DFT-LDA gives marcasite-type osmium diphosphide (remark: doubtful) a hole conductivity effective mass (directional harmonic mean) of 0.979 m0.

DFT (PBE) predicts that Zr2GeSiO8 (space group Pm, no. 6) has a hole conductivity effective mass (directional harmonic mean) of 1.869 m0.

DFT (PBEsol) predicts that HfSnGeSiO8 (space group Cmm2, no. 35) (periodic 1/1 multilayer) has a hole conductivity effective mass (directional harmonic mean) of 1.524 m0.

DFT (PBE) predicts that HfZrSnSiO8 (space group Pmm2, no. 25) (periodic 2/2 multilayer) (remark: doubtful) has a hole conductivity effective mass (directional harmonic mean) of 3.543 m0.

DFT (PBEsol) predicts that CsO (caesium peroxide) (space group Immm, no. 71) has a hole conductivity effective mass (directional harmonic mean) of 1.509 m0.

DFT (PBEsol) gives In2AlGaO6 (space group R3, no. 146) a hole conductivity effective mass (directional harmonic mean) of 1.688 m0.

r2SCAN meta-GGA predicts that SiGeN2O (space group Cm, no. 8) (periodic 1/1 multilayer) (remark: doubtful) has a hole conductivity effective mass (directional harmonic mean) of 2.946 m0.